formula & functional & interface dipole [eV] \\
\hline
I-43d Sc4C3(110) on P4/nmm LaOF(100) & r²SCAN+rVV10 & 1.31 \\
Pm-3m MgPd(100) on Ia-3 In2O3(100) & r²SCAN+rVV10 & -2.05 \\
2D heterostructure HfSeS/PdSe$_2$ & r²SCAN+rVV10 & 0.035 \\
monoclinic Ni$_3$Sn$_4$(100) grown on tetragonal CaMoO$_4$(101) & r²SCAN+rVV10 & 1.30 \\
TaN(11-20) [P-62m] grown on cubic ScNiBi(100) & r²SCAN+rVV10 & 1.23 \\
hexagonal MoN(10-10) grown on cubic Cu$_3$TaSe$_4$(100) & r²SCAN+rVV10 & -0.08 \\
2D heterostructure GeBi$_2$Te$_4$/Cu$_2$WS$_4$ & r²SCAN+rVV10 & -0.048 \\